Formula, Space group, System, Functional, Remark, top zone-centre optical mode [cm^-1]
Hg2Zn5S5Te2, R3m, -, PET-OMat-S (machine-learned potential), without LO-TO splitting, 313
Ti3Ru, Immm, cell parameters taken from Zr3Ru, r2SCAN, without LO-TO splitting, 175
MgGaScSe2Te2, C2, cell parameters taken from MgGaAlSe2Te2, r2SCAN, without LO-TO splitting, 300
K4H2ClBr, P2/m, +1.5% biaxial strain in the (001) plane, PET-OMat-S (machine-learned potential), without LO-TO splitting, 549
RbCs2NbO4, I-42m, -, r2SCAN, without LO-TO splitting, 808
RuNiCuAl3, Amm2, -, MACE-MPA-0 (machine-learned potential), without LO-TO splitting, 351
ordered Ta1.5Nb2.5Au, Amm2, -, PBEsol, without LO-TO splitting, 222
BaLaNi2Bi2, P-3m1, -, PBEsol, without LO-TO splitting, 189